Within r²SCAN, a normally bonded Si-Si pair close to the interface in SiO2-on-Si(001) model 2 (1.9 Å into the Si from interface 1, at a site bonded to 2 O + 2 Si) (remark: one site in one model; shallow levels aren't counted) is found to have a charge state of lowest formation energy over the whole Si band gap of 0.00 e.